First-principles data

| Formula | Symmetry | Case | Theory | Result |
|---|---|---|---|---|
| AuPd2Ba2 | Immm, orthorhombic | - | r²SCAN | D(EF) with spin-orbit interaction 0.46 per eV per atom |
| CoTi4(PO4)6 | R-3 | - | r²SCAN+U | distance to the convex hull 0.0 meV atom⁻¹; crystallographic density Dx 3.11 g/cc |
| LaPd2ZnGa | I-4m2 | - | r²SCAN | formation energy from the elements -0.7 eV/atom |
| orthorhombic HfSrO3 | Pnma, orthorhombic | - | r²SCAN | bulk elastic modulus 167 GPa |
| Ni2Y7Te2 | Imm2, orthorhombic | - | r²SCAN | distance between the nearest yttrium and nickel atoms 2.80 Å; distance between the nearest yttrium and tellurium atoms 3.15 Å |
| YAgKBr6 | C2, monoclinic | - | r²SCAN+rVV10 | distance between the nearest silver and bromine atoms 2.62 Å; distance between the nearest yttrium and bromine atoms 2.71 Å; distance between the nearest potassium and bromine atoms 3.22 Å |
| Ba6PI3Br2 | C2/m, monoclinic | - | r²SCAN+rVV10 | distance between the nearest barium and phosphorus atoms 3.12 Å; distance between the nearest barium and bromine atoms 3.28 Å; distance between the nearest barium and iodine atoms 3.49 Å |
| Sc5Si2Sb2 | Cmce, orthorhombic | - | r²SCAN | CIELAB lightness 72; redness (a*) 2; CIELAB yellow-blue coordinate b* 3; C* value in CIELAB color space 3 |
| BiZn4Au5 | P4/mmm, tetragonal | - | r²SCAN | number of electrons in occupied 6p states per Bi atom 3.3; EF-referenced center of mass of the occupied Bi 6p partial DOS -3.59 eV |
| TiKI3 | P1, triclinic | - | r²SCAN+U+rVV10 | volume magnetization μ0M 0.041 T |
| PtCaGeO6 | P-31c, trigonal | - | r²SCAN | Néel transition temperature 377 K; magnetic ordering temperature in the mean-field approximation 699 K; Weiss constant θ 687 K; magnon band width 270 meV |
| Ru3CuAl4 | Pmmm | 99Ru Mössbauer spectrum | r²SCAN | ⟨δ⟩ relative to Ru metal -0.44 mm/s |
| MgLaNaPoO6 | P2_1/m, monoclinic | - | r²SCAN | Vzz at the Na nucleus -0.76 ×10²¹ V/m²; asymmetry parameter of the electric field gradient at Na 0.27; magnitude of the Na quadrupole coupling constant 1.90 MHz; highest ν_NQR(Na) 0.961 MHz; Vzz at the La nucleus -12.9 ×10²¹ V/m²; asymmetry parameter of the electric field gradient at La 0.32 |
| C13H9Cu2IN4 | P21/m | - | r²SCAN+rVV10 shifted to the HSE06 gap | refractive index n for 589 nm light polarised at 31° to the c axis 1.86; index of refraction at 31° to the a-axis for a wavelength of 589 nm 2.28; refractive index along the b axis at 589 nm 2.51 |
| KNI | P2_1/c, monoclinic | - | r²SCAN+rVV10 | Vzz at the K nucleus 0.70 ×10²¹ V/m²; asymmetry parameter of the electric field gradient at K 0.15; magnitude of the K quadrupole coupling constant 1.03 MHz; highest ν_NQR(K) 0.516 MHz; Vzz at the N nucleus -11.1 ×10²¹ V/m²; asymmetry parameter of the electric field gradient at N 0.00 |
| Ta3MoCr8 | P3m1 | - | r²SCAN | imaginary part of the interband dielectric function at 3 eV 26; imaginary part of the interband dielectric function at 5 eV 14 |
| C32H30N4O4 | P-1 | - | r²SCAN+rVV10 | electron DOS mass mde 12 m_e; conduction band effective density of states Nc at room temperature 1e+21 cm⁻³; energy separation between the two lowest conduction bands 0.00 eV; hole effective mass mp* 34 m_e; hole density-of-states effective mass 12 m_e; NV (300 K) 1e+21 cm⁻³ |
| SnGa3Ni4Sr2 | P-4m2, tetragonal | - | r²SCAN | real dielectric function ε1(633 nm) -9.0; imaginary part of the dielectric constant at a wavelength of 633 nm 13 |
| Nb2YB6 | P6/mmm, hexagonal | - | r²SCAN | maximum ρλ over the transport axes 11.8 ×10⁻¹⁶ Ω m² |
| InZn4Zr5 | P4/mmm, tetragonal | - | r²SCAN | formation energy from the elements -0.3 eV/atom |
| AmSiF7 | P2_1, monoclinic | - | HSE | calculated smallest direct gap 3.71 eV |
| ScRh6Al5 | Cmmm | - | r²SCAN | Fermi-level density of states 0.23 per eV per atom |
| Cd2Th | P6/mmm, hexagonal | - | r²SCAN | formation energy from the elements -0.2 eV/atom |
| Sc3Sb2Se | Immm | - | r²SCAN | real dielectric function ε1(633 nm) 8.1; imaginary part of the dielectric constant at a wavelength of 633 nm 11 |